Simulation summary

Formula  Symmetry  System  Functional  Remark  Result  lab value
Ga2PAs  Cm  -3% biaxial strain in the (100) plane, other dimensions held  PBEsol  -  harmonic mean of the directional hole effective masses 0.183 m₀; ΔE vs. the undeformed cell 25.13 meV/atom; average in-plane stress (tensile positive) -6.507 GPa  -
NaBiTi₂O₆  P4mm, No. 99  -  LDA  doubtful  harmonic mean of the directional hole effective masses 1.560 m₀; G_Hill 31.28 GPa; E_Hill 86.23 GPa; polycrystalline Poisson's ratio ν (Hill average) 0.378  -
SrMgMnF₆  P3̄1c, No. 163  -  PBE+U  -  magnetization M 0.56 μ_B/atom  -
Ta₃VO₁₀  Pm, No. 6  pressure: 5 GPa  HSE06  -  calculated band-gap energy 3.01 eV  -
CdIn₂GeO₆  P6̄m2, No. 187  pressure: 10 GPa  PBEsol  -  volume per atom 12.2 Å^3/atom  -
AuNiO₂  P6₃/mmc, No. 194  -  PBE  -  heat of formation -0.60 eV per atom  -
RbPbCl3  Pm-3m  at 2 GPa  PET-OMat-S (machine-learned potential)  without LO-TO splitting  maximum zone-center phonon frequency (no LO-TO splitting) 169 cm-1  -
AlGa₃As₄  Pm, No. 6  -  LDA  -  volume per atom 22.3 Å^3/atom  -
Hg₄Te₃Se  P4̄3m, No. 215  -  PET-OMAD-S (machine-learned potential)  -  volume per atom 33.2 Å^3/atom  -
Ru₂CoPtSi₈  P4mm, No. 99  -  MACE-MPA-0 (machine-learned potential)  -  lowest zone-centre optic mode frequency (negative when imaginary) 67.62 cm-1  -
BiSb₃Se₄Te₂  Pm, No. 6  -3% (001) biaxial strain  PBE+D3(BJ)  -  unit-cell parameter a 6.951 angstrom; b 4.004 angstrom; cell length c 10.17 angstrom; D_calc 6.896 g/cm3; mean NN distance 2.823 angstrom; shortest Se nearest-neighbour distance 2.710 angstrom  -
B1 VC  -  +2% (001) biaxial strain  LDA (VWN)  -  calculated band-gap energy 0.00 eV  unstrained VC (NaCl type, Fm-3m): band gap = 0 eV (a metal, no gap)